Computed values

Crystal; Symmetry; Theory; Calculated extension of empty surface states into the gap from the conduction band edge [eV]; Calculated extension of filled surface states into the gap from the valence band edge [eV]; Calculated part of the energy gap E_g taken up by surface states [eV]
beta-SrCN2; R-3m; a search for surface states (r2SCAN); 0.00; 0.20; 0.20